Calculated properties

HSE06 hybrid DFT run on PdFeLa2O6 [R-3, #148], (11-20) facet, 5.6 Å thick layer (remark: not the ground state) finished: largest on-site spin moment = 3.239 μB
r2SCAN meta-GGA run on CrK2OF5 [Cmcm, #63] finished: largest on-site spin moment = 0.940 μB